First-principles data

According to SevenNet-l3i5 (machine-learned potential), SrAuP in No. 36 has a lowest optical-branch frequency at the BZ center (negative for an imaginary mode) of 33.78 cm⁻¹.
At the DFT-PBEsol level, V5W4 in No. 164 shows a D(E) averaged from about 0.4 eV below to about 0.4 eV above EF of 0.968 states/eV per atom.
At the DFT-PBEsol level, As substituting for S (AsS) in CdZn3S2Te2 in No. 115 (1 in 8) shows an energy of substitution of 1.87 eV.
According to DFT-PBEsol, Ag substituting for Mo (AgMo) in D019 MoIr3 (1 in 6) has a D(E) averaged from about 0.4 eV below to about 0.4 eV above EF of 0.624 states/eV per atom.